Relaxed structures from a DFT study of interstitial O near the interface of HfO2 on Si(001)

They can include metastable forms and reference structures, such as a clean host or a free molecule. Learned potentials proposed many of the starting structures, and made any amorphous part.

A periodic cell (H4Hf39O91Si104), relaxed in HSE06:
238
Lattice="10.8885 0 0 0 10.8885 0 -0.3885 -0.5417 31.6355" pbc="T T T"
O 1.323 9.363 0.183
O 1.175 4.142 0.305
Si 7.633 8.396 0.406
Si 0.156 10.494 0.404
Si 5.359 10.717 0.442
Si 2.398 3.082 0.558
Si 5.825 4.981 0.74
Si 10.864 5.197 0.659
Si 2.382 8.234 0.709
Si 7.436 3.192 0.767
Si 1.224 1.327 1.686
Si 9.319 9.497 1.699
Si 6.522 1.347 1.856
Si 9.294 4.046 1.936
Si 3.964 4.121 1.936
Si 6.683 6.809 1.906
Si 3.917 9.52 1.889
Si 1.125 6.759 1.976
Si 8.003 -0.005 3.112
Si 10.715 2.618 3.145
Si 2.537 0.033 3.179
Si 5.268 8.141 3.229
Si 10.611 8.166 3.2
Si 5.202 2.671 3.284
Si 2.573 5.458 3.272
Si 8.037 5.488 3.298
Si 9.338 1.323 4.534
Si 1.176 4.033 4.524
Si 1.138 9.54 4.511
Si 6.651 9.534 4.522
Si 3.856 1.335 4.627
Si 6.61 4.08 4.565
Si 3.892 6.826 4.615
Si 9.364 6.824 4.654
Si 5.274 -0.024 5.907
Si 10.679 -0.019 5.909
Si 2.506 2.716 5.944
Si 7.986 2.706 5.892
Si 5.247 5.436 5.932
Si 10.741 5.417 5.917
Si 2.496 8.187 5.906
Si 7.966 8.188 5.936
Si 9.346 4.07 7.248
Si 1.137 1.352 7.268
Si 6.62 1.352 7.271
Si 3.88 4.083 7.293
Si 1.18 6.797 7.289
Si 6.604 6.813 7.267
Si 3.885 9.52 7.252
Si 9.327 9.528 7.298
Si 2.524 -0.002 8.587
Si 5.257 2.718 8.627
Si 10.685 2.719 8.625
Si 7.983 5.445 8.581
Si 5.225 8.153 8.615
Si 10.683 8.153 8.636
Si 7.966 -0.002 8.655
Si 2.53 5.443 8.663
Si 3.856 1.359 9.955
Si 9.337 1.374 9.995
Si 1.146 4.071 10.003
Si 6.642 4.101 9.953
Si 3.907 6.799 10.011
Si 9.312 6.78 9.979
Si 1.179 9.533 9.954
Si 6.566 9.514 9.984
Si 5.197 0.013 11.316
Si 10.729 0.017 11.317
Si 2.512 2.698 11.346
Si 7.999 2.772 11.331
Si 5.281 5.417 11.341
Si 7.907 8.109 11.317
Si 2.525 8.18 11.318
Si 10.664 5.431 11.354
Si 9.308 9.514 12.544
Si 6.557 1.442 12.594
Si 1.172 6.803 12.647
Si 3.913 4.04 12.67
Si 3.835 9.558 12.701
Si 1.162 1.37 12.759
Si 9.339 4.089 12.784
Si 6.592 6.753 12.766
Si 7.96 0.059 13.786
Si 10.63 8.161 13.909
Si 2.573 5.429 13.968
Si 5.187 8.178 14.018
Si 2.504 0.008 14.142
Si 5.237 2.7 14.091
Si -0.126 2.774 14.165
Si 7.956 5.396 14.188
Si 6.661 9.594 15.131
Si 9.223 1.348 15.262
Si 1.018 9.5 15.346
Si 9.444 6.775 15.391
Si 3.702 6.936 15.372
Si 3.954 1.295 15.52
Si 1.354 4.14 15.506
Si 6.586 3.986 15.564
Si 8.084 8.34 16.429
Si 10.263 -0.256 16.536
O 4.496 6.232 16.619
Si 1.867 7.737 16.565
Si 5.536 -0.02 16.728
Si 7.67 2.277 16.739
Si 0.326 5.896 16.698
Si 2.946 2.934 16.883
O 9.133 9.506 17.177
O 6.619 1.108 17.285
Si 5.288 4.987 17.27
O 6.991 7.647 17.364
O 4.124 3.846 17.693
H 8.355 2.834 17.93
H 2.298 8.126 17.925
O 4.994 9.906 17.95
O 10.586 0.397 18.01
O 2.273 2.241 18.183
O -0.007 5.422 18.203
O 5.96 5.531 18.632
Hf 6.017 7.983 19.081
Hf 9.253 10.209 19.309
O 7.752 8.954 19.438
Hf 1.017 1.362 19.453
O 1.697 10.265 19.54
O 3.948 7.854 19.576
Hf 3.705 9.979 19.702
O 10.605 2.808 19.784
O 8.111 0.868 19.899
O 8.648 6.128 19.904
O 4.354 1.041 19.95
Hf 10.167 4.826 19.96
O 6.019 2.954 20.127
Hf 3.994 3.148 20.249
O 10.148 8.726 20.3
O 2.529 4.543 20.495
Hf 6.893 4.917 20.499
O 5.519 9.693 20.608
O 8.563 3.747 20.673
O 10.514 0.35 20.777
Hf 6.279 0.872 20.801
O 6.569 7.093 20.768
O 2.126 1.965 21.05
O 4.858 5.032 21.092
Hf 3.368 6.591 21.151
Hf 8.438 7.822 21.194
Hf 9.248 1.978 21.394
O 0.38 5.252 21.547
Hf 0.884 9.551 21.476
O 1.548 7.62 21.587
O 2.97 10.051 21.628
O 7.639 9.875 21.908
O 7.357 1.897 22.223
O 4.06 2.866 22.276
Hf 1.698 3.786 22.293
O 4.452 7.651 22.332
O 9.17 6.324 22.456
O -0.183 2.797 22.561
O 6.935 4.9 22.557
O 5.264 0.44 22.652
Hf 3.219 0.838 22.747
O 10.201 8.708 22.837
Hf 5.735 9.087 22.768
O 3.061 5.428 22.945
Hf 0.19 6.742 23.012
O 1.107 -0.271 23.268
Hf 5.038 4.519 23.251
O 7.452 7.945 23.265
O 9.284 0.734 23.403
O 2.067 2.232 23.68
Hf 8.647 9.739 23.726
Hf 7.869 5.992 24.048
Hf 0.243 1.459 24.098
Hf 6.792 1.471 24.124
O 0.895 5.028 24.074
O 1.656 7.717 24.355
O 6.71 10.341 24.438
O 3.336 -0.28 24.496
O 5.964 3.217 24.452
O 5.761 5.977 24.541
O 5.013 8.571 24.767
O 9.97 6.637 24.862
Hf 2.64 5.988 24.962
O 3.686 4.243 25.098
O 8.58 4.403 25.245
Hf 1.688 9.566 25.272
O 5.155 1.3 25.619
O 0.28 2.843 25.551
O 8.892 9.594 25.716
O 0.77 0.391 25.802
O 8.017 1.5 25.775
Hf 10.552 4.788 25.785
O 7.687 7.028 25.868
Hf 4.809 10.246 25.91
Hf 5.712 7.237 26.119
Hf 4.43 2.99 26.39
O 3.689 6.827 26.499
O 1.446 5.654 26.563
Hf 9.45 7.757 26.584
O 0.379 8.707 26.741
O 3.081 9.48 26.795
Hf 7.844 3.27 26.88
O 5.98 4.16 26.924
O 6.255 9.172 27.067
Hf 8.054 -0.156 27.325
O 2.561 2.679 27.347
Hf 0.528 1.814 27.368
O 9.822 3.375 27.375
O 9.937 5.978 27.529
O 9.863 0.484 27.865
O 4.538 0.29 27.958
O 7.145 1.674 28.038
Hf 2.379 6.655 28.133
O 6.148 6.71 28.135
O 8.944 8.893 28.223
O 1.471 0.208 28.563
O 3.72 5.267 28.678
Hf -0.035 9.714 28.701
O 4.775 2.926 28.797
O 7.862 4.302 28.758
Hf 3.152 9.92 28.816
Hf 5.892 4.863 28.904
Hf 10.146 4.616 29.034
O 1.672 8.45 29.006
O 0.583 2.967 29.091
O 6.971 -0.47 29.2
Hf 2.557 3.603 29.162
O 1.254 5.351 29.199
Hf 6.374 8.464 29.189
Hf 5.678 1.14 29.285
O 4.395 8.422 29.253
O 7.49 7.37 30.522
O 10.229 10.253 30.521
O 4.447 -0.037 30.654
O 2.783 2.441 30.773
O 5.379 4.855 30.817
H 7.266 2.314 30.925
O 9.793 5.123 30.916
H 2.648 7.012 31.194
O 6.085 9.026 31.614

A periodic cell (H4Hf39O91Si104, charge -1, net moment 1 μB), relaxed in HSE06:
238
Lattice="10.8885 0 0 0 10.8885 0 -0.3885 -0.5417 31.6355" pbc="T T T"
O 1.342 9.35 0.181
O 1.191 4.139 0.308
Si 7.648 8.394 0.401
Si 0.171 10.477 0.405
Si 5.391 10.731 0.456
Si 2.407 3.07 0.56
Si 5.841 4.968 0.739
Si 10.873 5.186 0.663
Si 2.404 8.224 0.707
Si 7.455 3.181 0.772
Si 1.239 1.31 1.688
Si 9.34 9.479 1.706
Si 6.554 1.341 1.881
Si 9.313 4.03 1.944
Si 3.984 4.1 1.937
Si 6.702 6.798 1.901
Si 3.943 9.51 1.885
Si 1.148 6.746 1.977
Si 8.031 -0.022 3.128
Si 2.558 0.014 3.18
Si 10.733 2.599 3.152
Si 5.288 8.125 3.232
Si 10.636 8.149 3.208
Si 5.223 2.659 3.299
Si 2.595 5.44 3.276
Si 8.055 5.475 3.301
Si 1.199 4.011 4.529
Si 1.165 9.521 4.521
Si 6.674 9.511 4.53
Si 3.878 1.311 4.632
Si 9.366 1.302 4.552
Si 6.635 4.066 4.577
Si 3.919 6.804 4.625
Si 9.388 6.804 4.659
Si 5.296 -0.048 5.916
Si 10.709 -0.042 5.926
Si 8.009 2.687 5.905
Si 10.763 5.392 5.922
Si 2.523 8.166 5.917
Si 7.991 8.165 5.946
Si 2.528 2.689 5.95
Si 5.275 5.415 5.953
Si 1.168 1.327 7.288
Si 6.644 1.326 7.279
Si 3.906 4.046 7.302
Si 9.372 4.049 7.262
Si 1.208 6.766 7.293
Si 6.638 6.793 7.289
Si 3.914 9.497 7.269
Si 9.356 9.499 7.31
Si 2.554 -0.028 8.613
Si 5.278 2.679 8.646
Si 10.713 2.697 8.639
Si 8.018 5.423 8.607
Si 5.255 8.131 8.638
Si 10.713 8.115 8.645
Si 7.991 -0.029 8.662
Si 2.561 5.41 8.665
Si 3.889 1.318 9.998
Si 9.36 1.347 9.999
Si 1.182 4.045 10.016
Si 6.657 4.077 9.959
Si 3.936 6.756 10.017
Si 9.358 6.75 10.014
Si 1.214 9.483 9.965
Si 6.601 9.492 10.006
Si -0.14 -0.031 11.301
Si 8.01 2.746 11.328
Si 2.559 8.123 11.334
Si 7.94 8.085 11.34
Si 5.227 -0.04 11.37
Si 2.546 2.683 11.373
Si 5.308 5.389 11.364
Si 10.73 5.406 11.393
Si 6.567 1.439 12.62
Si 9.348 9.483 12.566
Si 1.199 1.294 12.729
Si 3.937 4.033 12.718
Si 1.237 6.773 12.721
Si 3.887 9.446 12.744
Si 9.355 4.064 12.765
Si 6.636 6.716 12.787
Si 7.967 0.032 13.781
Si 10.651 8.123 13.949
Si 2.554 -0.053 14.115
Si -0.151 2.67 14.086
Si 5.245 2.694 14.148
Si 2.646 5.416 14.092
Si 5.219 8.058 14.121
Si 8.041 5.411 14.198
Si 6.675 9.578 15.134
Si 9.22 1.309 15.268
Si 1.103 9.447 15.348
Si 1.271 4.031 15.391
Si 3.924 1.256 15.502
Si 9.565 6.708 15.468
Si 6.617 4.053 15.563
Si 3.921 6.727 15.646
Si 8.157 8.32 16.393
Si 10.335 -0.273 16.526
Si 1.99 7.712 16.609
Si 5.527 -0.011 16.721
Si 7.662 2.3 16.734
Si 0.641 5.751 16.927
Si 5.226 5.228 17.116
O 9.193 9.502 17.179
O 6.61 1.12 17.267
Si 2.616 3.747 17.328
O 7.007 7.7 17.324
O 4.245 3.956 17.617
O 2.059 5.205 17.791
H 8.366 2.807 17.935
O 10.616 0.442 17.992
H 2.267 8.249 17.962
O 5.011 9.911 17.964
O 10.483 5.415 18.123
O 2.368 2.56 18.435
O 5.815 5.8 18.544
Hf 5.999 8.018 19.028
Hf 9.243 10.236 19.276
Hf 1.01 1.424 19.447
O 7.736 8.989 19.427
O 1.683 10.335 19.534
O 3.922 7.897 19.584
Hf 3.681 9.994 19.695
O 10.574 2.844 19.803
O 8.082 0.881 19.891
O 8.545 6.171 19.934
O 4.312 1.064 19.961
Hf 10.072 4.863 19.954
O 5.966 3.007 20.085
Hf 3.935 3.16 20.206
O 10.119 8.766 20.299
Hf 6.814 4.98 20.46
O 8.482 3.77 20.629
O 2.491 4.558 20.558
O 5.487 9.747 20.621
O 10.494 0.394 20.761
Hf 6.242 0.909 20.782
O 6.502 7.175 20.778
O 2.071 1.963 21.093
O 4.812 5.077 21.057
Hf 3.327 6.619 21.125
Hf 8.382 7.868 21.187
Hf 9.211 2.013 21.365
O 0.33 5.29 21.533
Hf 0.852 9.595 21.466
O 1.507 7.658 21.577
O 2.937 10.079 21.627
O 7.6 9.9 21.915
O 7.322 1.935 22.197
O 4.042 2.884 22.257
Hf 1.647 3.819 22.294
O 4.391 7.679 22.332
O 6.891 4.951 22.511
O 9.132 6.364 22.454
O -0.238 2.828 22.568
O 5.242 0.477 22.653
Hf 3.194 0.881 22.727
Hf 5.69 9.101 22.738
O 10.164 8.743 22.84
O 3.039 5.454 22.948
Hf 0.152 6.774 22.993
Hf 5.004 4.535 23.222
O 1.065 -0.254 23.273
O 7.409 7.971 23.271
O 9.233 0.76 23.404
O 2.033 2.255 23.686
Hf 8.606 9.761 23.723
Hf 7.828 6.016 24.03
Hf 0.206 1.482 24.085
Hf 6.761 1.496 24.094
O 0.862 5.056 24.063
O 5.968 3.253 24.419
O 1.626 7.738 24.352
O 3.304 -0.255 24.487
O 5.725 5.995 24.528
O 6.66 10.367 24.452
O 4.972 8.584 24.76
Hf 2.613 6.007 24.945
O 9.937 6.658 24.856
O 3.658 4.255 25.094
O 8.547 4.424 25.229
Hf 1.661 9.593 25.248
O 0.242 2.862 25.545
O 5.113 1.341 25.598
O 8.855 9.611 25.715
O 0.733 0.41 25.797
O 7.978 1.517 25.77
Hf 10.515 4.808 25.771
O 7.65 7.038 25.865
Hf 4.797 10.274 25.877
Hf 5.674 7.256 26.107
Hf 4.381 3.006 26.397
O 1.411 5.658 26.548
O 3.656 6.831 26.499
Hf 9.415 7.773 26.572
O 0.344 8.726 26.733
O 3.063 9.489 26.774
Hf 7.802 3.288 26.855
O 5.94 4.178 26.915
O 6.226 9.191 27.059
Hf 8.019 -0.132 27.313
O 2.515 2.696 27.349
Hf 0.487 1.829 27.357
O 9.78 3.386 27.365
O 9.905 5.993 27.521
O 4.51 0.316 27.944
O 9.832 0.494 27.866
O 7.119 1.702 28.036
Hf 2.326 6.647 28.115
O 6.103 6.731 28.133
O 8.909 8.902 28.22
O 1.443 0.215 28.552
O 7.829 4.328 28.746
O 3.675 5.279 28.692
Hf -0.062 9.722 28.684
O 4.736 2.944 28.783
Hf 3.128 9.922 28.769
Hf 5.854 4.88 28.893
Hf 10.093 4.622 29.025
O 1.655 8.45 28.982
O 0.536 2.972 29.091
O 6.952 -0.445 29.185
Hf 2.51 3.61 29.166
O 1.206 5.352 29.19
Hf 6.376 8.484 29.181
Hf 5.646 1.159 29.278
O 4.404 8.486 29.287
O 7.492 7.376 30.512
O 10.231 10.231 30.524
O 4.488 0.017 30.691
O 2.767 2.432 30.76
O 5.379 4.841 30.816
H 7.282 2.294 30.932
O 9.785 5.104 30.925
H 2.662 7.002 31.188
O 6.115 9.041 31.621

A periodic cell (H4Hf39O91Si104, charge -2), relaxed in HSE06:
238
Lattice="10.8885 0 0 0 10.8885 0 -0.3885 -0.5417 31.6355" pbc="T T T"
O 6.573 9.718 0.116
O 1.366 9.445 0.171
O 1.18 4.211 0.353
Si 7.668 8.489 0.426
Si 0.153 10.525 0.379
Si 5.476 -0.008 0.528
Si 2.389 3.13 0.577
Si 10.856 5.266 0.649
Si 5.845 5.023 0.742
Si 2.428 8.322 0.705
Si 7.477 3.256 0.812
Si 1.203 1.377 1.683
Si 9.355 9.548 1.741
Si 3.981 4.165 1.943
Si 6.688 6.876 1.897
Si 3.956 9.626 1.88
Si 6.594 1.451 1.98
Si 9.309 4.132 1.975
Si 1.146 6.838 1.956
Si 2.538 0.094 3.181
Si 8.053 0.053 3.175
Si 10.719 2.681 3.163
Si 5.275 8.213 3.228
Si 10.644 8.22 3.227
Si 5.213 2.755 3.343
Si 2.583 5.521 3.263
Si 8.031 5.566 3.32
Si 1.185 4.1 4.529
Si 1.156 9.602 4.538
Si 6.658 9.59 4.543
Si 3.849 1.396 4.645
Si 9.365 1.392 4.585
Si 6.615 4.163 4.611
Si 3.898 6.891 4.62
Si 9.369 6.89 4.673
Si 5.268 0.031 5.924
Si 10.697 0.039 5.947
Si 7.985 2.768 5.926
Si 10.739 5.47 5.931
Si 2.503 8.241 5.93
Si 2.501 2.781 5.96
Si 5.242 5.509 5.968
Si 7.968 8.247 5.962
Si 1.142 1.42 7.299
Si 6.609 1.408 7.294
Si 3.869 4.139 7.318
Si 9.345 4.131 7.277
Si 1.174 6.85 7.308
Si 6.604 6.882 7.302
Si 3.885 9.577 7.281
Si 9.324 9.588 7.324
Si 2.523 0.063 8.614
Si 7.977 5.504 8.611
Si 7.951 0.049 8.682
Si 5.235 2.762 8.655
Si 10.672 2.771 8.655
Si 2.516 5.493 8.691
Si 5.22 8.213 8.654
Si 10.672 8.202 8.658
Si 3.851 1.396 10.01
Si 9.312 1.428 10.021
Si 1.133 4.115 10.035
Si 6.613 4.16 9.963
Si 9.303 6.837 10.017
Si 3.89 6.852 10.037
Si 1.162 9.598 9.961
Si 6.557 9.571 10.029
Si 10.701 0.059 11.336
Si 7.942 2.817 11.338
Si 2.508 8.255 11.322
Si 5.181 0.039 11.391
Si 2.496 2.743 11.387
Si 5.261 5.465 11.37
Si 10.651 5.475 11.385
Si 7.888 8.16 11.363
Si 1.169 6.878 12.641
Si 9.281 9.574 12.592
Si 6.518 1.506 12.651
Si 3.895 4.094 12.709
Si 1.143 1.387 12.779
Si 9.272 4.132 12.772
Si 6.56 6.802 12.81
Si 3.821 9.555 12.778
Si 7.915 0.115 13.839
Si 10.61 8.191 13.925
Si 2.59 5.553 13.963
Si 10.683 2.801 14.105
Si 5.14 8.149 14.141
Si 2.492 0.031 14.187
Si 5.184 2.746 14.168
Si 7.9 5.423 14.214
Si 6.574 9.668 15.177
Si 9.196 1.406 15.302
Si 1.245 4.244 15.302
Si 9.379 6.827 15.396
Si 1.058 9.446 15.37
Si 3.867 1.353 15.616
Si 6.485 4.098 15.647
Si 3.827 6.759 15.599
Si 8.008 8.395 16.425
Si 10.281 -0.26 16.493
Si 1.907 7.661 16.631
Si 2.667 3.066 16.734
Si 0.269 5.901 16.652
Si 5.491 0.063 16.83
Si 7.633 2.383 16.783
O 9.104 9.538 17.119
Si 4.955 5.231 17.154
O 6.599 1.197 17.292
O 6.912 7.732 17.373
O 3.81 4.042 17.5
O 1.505 2.58 17.717
O 10.639 0.327 17.972
H 8.358 2.91 17.961
H 2.166 8.08 18.024
O -0.07 5.358 18.131
O 5.09 10.003 18.123
O 5.513 5.888 18.542
O 3.326 1.225 18.898
Hf 5.917 8.014 19.127
Hf 9.324 10.172 19.246
Hf 1.202 1.329 19.258
O 7.746 8.979 19.461
O 1.714 10.11 19.518
O 3.897 7.924 19.63
O 5.89 3.319 19.734
O 10.588 2.709 19.755
O 8.566 6.058 19.756
Hf 3.709 10.274 19.826
O 8.162 0.826 19.859
Hf 10.139 4.701 19.876
O 10.243 8.601 20.014
Hf 4.026 2.85 20.155
O 2.81 4.467 20.448
Hf 6.843 4.9 20.534
O 8.529 3.697 20.617
O 5.492 9.505 20.739
O 10.552 0.237 20.757
O 4.684 0.961 20.916
O 2.062 2.086 20.9
O 6.597 7.17 20.911
Hf 8.602 7.688 21.026
Hf 6.624 0.34 21.066
Hf 3.397 6.484 21.069
Hf 9.325 1.966 21.293
Hf 0.918 9.431 21.343
O 0.503 5.063 21.383
O 5.015 5.207 21.382
O 1.578 7.496 21.496
O 2.794 10.263 21.744
O 7.89 9.804 21.908
O 7.368 1.834 22.159
Hf 1.806 3.616 22.222
O 9.213 6.069 22.291
O 4.06 2.86 22.366
O 4.254 7.611 22.429
O 10.199 8.347 22.403
O -0.18 2.709 22.575
O 7.036 4.645 22.608
Hf 5.827 8.63 22.705
Hf 3.664 0.791 22.948
O 3.034 5.318 22.919
Hf 0.246 6.519 22.861
O 5.712 -0.047 23.087
Hf 5.103 4.409 23.296
O 7.698 7.893 23.296
O 9.17 0.732 23.433
O 2.023 1.84 23.491
Hf 9.139 9.597 23.537
O 0.431 10.166 23.52
O 0.884 4.886 24.021
Hf 7.917 5.918 23.961
Hf 0.204 1.373 24.12
Hf 7.171 1.401 24.18
O 1.577 7.556 24.289
O 3.201 10.146 24.316
O 5.781 5.993 24.413
O 6.168 3.002 24.665
O 9.952 6.602 24.744
O 5.346 8.62 24.726
Hf 2.63 5.893 24.872
O 3.733 4.155 25.068
O 4.265 1.299 25.15
O 8.611 4.38 25.161
Hf 1.547 9.42 25.208
O 0.331 2.797 25.518
O 8.855 9.487 25.494
O 6.583 0.068 25.569
Hf 10.548 4.723 25.724
O 0.859 0.365 25.834
O 8.45 1.642 25.753
Hf 4.692 10.256 25.766
O 7.656 6.838 25.897
Hf 5.709 7.179 26.141
Hf 4.34 2.853 26.367
O 3.67 6.771 26.402
O 1.431 5.563 26.488
Hf 9.376 7.682 26.505
O 0.309 8.625 26.731
O 3.029 9.339 26.738
Hf 7.768 3.321 26.765
O 5.868 4.195 26.902
Hf 7.92 -0.144 27.105
O 6.079 9.009 27.115
Hf 0.448 1.78 27.345
O 9.792 3.382 27.316
O 2.487 2.69 27.354
O 9.929 5.955 27.469
O 4.411 0.354 27.816
O 9.802 0.43 27.794
O 6.953 1.711 27.768
Hf 2.271 6.594 28.032
O 8.84 8.861 28.09
O 6.041 6.7 28.199
O 1.383 0.166 28.572
Hf -0.168 9.692 28.637
Hf 3.035 9.858 28.631
O 7.818 4.297 28.698
O 3.63 5.295 28.701
O 4.691 2.934 28.803
Hf 5.817 4.831 28.866
O 1.628 8.38 28.938
O 6.95 -0.408 29.045
Hf 10.064 4.588 28.984
O 0.499 2.941 29.095
O 1.166 5.33 29.145
Hf 6.353 8.514 29.14
Hf 5.597 1.129 29.163
Hf 2.478 3.603 29.15
O 4.426 8.692 29.451
O 7.507 7.489 30.541
O 10.157 10.192 30.501
O 4.691 0.265 30.809
O 2.719 2.466 30.778
O 5.379 4.849 30.815
O 9.768 5.116 30.896
H 7.341 2.341 30.997
H 2.687 7.081 31.201

A periodic cell (H4Hf39O91Si104, charge +1, net moment 1 μB), relaxed in HSE06:
238
Lattice="10.8885 0 0 0 10.8885 0 -0.3885 -0.5417 31.6355" pbc="T T T"
O 1.324 9.364 0.186
O 1.175 4.142 0.313
Si 7.636 8.4 0.406
Si 0.157 10.495 0.401
Si 5.363 10.722 0.441
Si 2.4 3.084 0.556
Si 5.828 4.982 0.738
Si 10.863 5.198 0.657
Si 2.385 8.235 0.702
Si 7.44 3.195 0.764
Si 1.225 1.328 1.681
Si 9.322 9.499 1.698
Si 6.525 1.352 1.855
Si 9.294 4.049 1.935
Si 3.966 4.122 1.933
Si 6.684 6.811 1.903
Si 3.918 9.522 1.883
Si 1.127 6.761 1.97
Si 8.005 -0.002 3.109
Si 10.717 2.619 3.14
Si 2.538 0.034 3.173
Si 5.268 8.143 3.224
Si 10.614 8.169 3.196
Si 5.204 2.674 3.282
Si 2.575 5.46 3.267
Si 8.038 5.49 3.296
Si 9.339 1.327 4.527
Si 1.175 4.036 4.515
Si 1.139 9.543 4.504
Si 6.65 9.537 4.514
Si 3.855 1.338 4.618
Si 6.611 4.083 4.56
Si 3.891 6.83 4.607
Si 9.364 6.829 4.646
Si 5.273 -0.021 5.903
Si 10.679 -0.016 5.906
Si 2.505 2.719 5.939
Si 7.986 2.709 5.889
Si 5.246 5.44 5.928
Si 10.741 5.419 5.911
Si 2.496 8.19 5.902
Si 7.965 8.191 5.932
Si 9.345 4.074 7.239
Si 3.883 9.525 7.243
Si 1.136 1.358 7.259
Si 6.618 1.356 7.261
Si 3.876 4.088 7.282
Si 1.177 6.801 7.279
Si 6.602 6.818 7.259
Si 9.324 9.533 7.289
Si 2.522 0.002 8.585
Si 5.254 2.723 8.623
Si 10.684 2.725 8.622
Si 7.98 5.448 8.579
Si 5.223 8.159 8.612
Si 10.68 8.156 8.633
Si 7.963 0.002 8.654
Si 2.527 5.446 8.661
Si 3.852 1.367 9.944
Si 6.634 4.107 9.945
Si 1.173 9.538 9.945
Si 9.333 1.381 9.985
Si 1.143 4.077 9.996
Si 3.901 6.805 9.999
Si 9.308 6.785 9.97
Si 6.563 9.518 9.975
Si 5.193 0.018 11.317
Si 10.723 0.024 11.314
Si 2.51 2.702 11.35
Si 7.995 2.778 11.33
Si 5.274 5.424 11.339
Si 7.902 8.114 11.32
Si 2.518 8.185 11.314
Si 10.659 5.437 11.357
Si 9.309 9.515 12.536
Si 6.553 1.447 12.584
Si 1.171 6.805 12.641
Si 3.913 4.045 12.663
Si 3.828 9.562 12.691
Si 1.156 1.372 12.753
Si 9.333 4.094 12.779
Si 6.588 6.755 12.761
Si 7.959 0.063 13.795
Si 10.629 8.167 13.915
Si 2.567 5.433 13.972
Si 5.174 8.18 14.019
Si 2.497 0.008 14.143
Si 5.244 2.709 14.094
Si -0.135 2.775 14.164
Si 7.945 5.398 14.192
Si 6.641 9.604 15.116
Si 9.22 1.354 15.268
Si 9.43 6.782 15.379
Si 3.693 6.939 15.38
Si 1.015 9.503 15.354
Si 3.95 1.308 15.493
Si 1.337 4.144 15.492
Si 6.582 3.993 15.575
Si 8.066 8.352 16.444
Si 10.258 -0.252 16.545
O 4.493 6.231 16.614
Si 1.862 7.742 16.576
Si 5.525 -0.009 16.735
Si 7.671 2.284 16.748
Si 0.315 5.906 16.707
Si 2.935 2.938 16.884
O 9.12 9.51 17.167
O 6.614 1.113 17.272
Si 5.279 4.991 17.281
O 6.967 7.654 17.355
O 4.11 3.848 17.68
H 8.353 2.833 17.943
H 2.294 8.118 17.939
O 4.97 9.917 17.932
O 10.578 0.391 18.015
O 2.247 2.219 18.148
O -0.012 5.415 18.2
O 5.95 5.535 18.638
Hf 6.015 7.972 19.108
Hf 9.252 10.206 19.324
O 7.761 8.938 19.431
Hf 1.019 1.36 19.466
O 1.695 10.261 19.538
O 3.948 7.85 19.576
Hf 3.702 9.978 19.709
O 10.605 2.805 19.782
O 8.111 0.865 19.898
O 4.361 1.038 19.947
O 8.646 6.119 19.9
Hf 10.165 4.82 19.972
O 6.029 2.952 20.125
Hf 4.008 3.144 20.285
O 10.154 8.72 20.301
O 2.538 4.537 20.502
Hf 6.898 4.908 20.514
O 5.529 9.682 20.592
O 8.569 3.742 20.689
O 10.515 0.346 20.78
Hf 6.282 0.861 20.806
O 6.574 7.085 20.783
O 2.136 1.965 21.049
O 4.865 5.024 21.106
Hf 3.368 6.585 21.16
Hf 8.448 7.818 21.202
Hf 9.248 1.97 21.407
O 0.385 5.25 21.548
Hf 0.886 9.544 21.481
O 1.553 7.615 21.59
O 2.972 10.046 21.628
O 7.649 9.865 21.9
O 7.354 1.888 22.226
O 4.078 2.85 22.294
Hf 1.696 3.785 22.302
O 4.454 7.651 22.332
O 9.174 6.317 22.454
O 5.264 0.418 22.649
O -0.18 2.794 22.563
O 6.942 4.89 22.566
Hf 3.219 0.824 22.761
O 10.204 8.703 22.836
Hf 5.741 9.078 22.775
O 3.065 5.422 22.95
Hf 0.193 6.738 23.018
O 1.113 -0.272 23.267
Hf 5.046 4.515 23.267
O 7.462 7.942 23.268
O 9.29 0.732 23.398
O 2.068 2.228 23.681
Hf 8.652 9.737 23.73
Hf 0.246 1.455 24.104
Hf 6.794 1.467 24.132
O 0.898 5.022 24.075
Hf 7.876 5.989 24.053
O 1.657 7.712 24.358
O 6.72 10.337 24.436
O 3.335 -0.289 24.502
O 5.978 3.218 24.469
O 5.767 5.978 24.542
O 5.019 8.57 24.767
O 9.972 6.634 24.862
Hf 2.643 5.984 24.968
O 3.692 4.239 25.102
O 8.585 4.4 25.245
Hf 1.689 9.558 25.282
O 5.152 1.294 25.611
O 0.285 2.839 25.554
O 8.903 9.591 25.717
O 0.77 0.384 25.804
O 8.024 1.496 25.774
Hf 10.555 4.782 25.788
O 7.69 7.024 25.872
Hf 4.81 10.242 25.914
Hf 5.715 7.235 26.123
Hf 4.434 2.984 26.395
O 3.691 6.826 26.5
O 1.448 5.648 26.564
Hf 9.452 7.752 26.588
O 0.384 8.698 26.75
O 3.085 9.473 26.8
Hf 7.844 3.27 26.877
O 5.98 4.162 26.927
O 6.26 9.171 27.066
Hf 8.059 -0.157 27.325
O 2.563 2.677 27.348
Hf 0.53 1.811 27.372
O 9.823 3.371 27.375
O 9.939 5.973 27.529
O 9.867 0.481 27.868
O 4.538 0.291 27.956
O 7.143 1.673 28.031
Hf 2.375 6.652 28.134
O 6.151 6.711 28.136
O 8.944 8.89 28.225
O 1.472 0.205 28.566
O 3.719 5.269 28.682
Hf -0.032 9.711 28.703
O 4.776 2.927 28.797
O 7.864 4.3 28.758
Hf 3.155 9.917 28.819
Hf 5.893 4.865 28.903
Hf 10.143 4.611 29.034
O 1.678 8.448 29.014
O 0.584 2.965 29.094
O 6.975 -0.467 29.2
Hf 2.558 3.604 29.16
O 1.252 5.349 29.201
Hf 6.385 8.465 29.185
Hf 5.679 1.14 29.281
O 4.409 8.432 29.265
O 7.494 7.372 30.526
O 10.226 10.253 30.522
O 4.451 -0.029 30.659
O 2.785 2.443 30.774
O 5.379 4.856 30.818
H 7.28 2.317 30.927
O 9.79 5.122 30.918
H 2.655 7.013 31.192
O 6.093 9.034 31.626
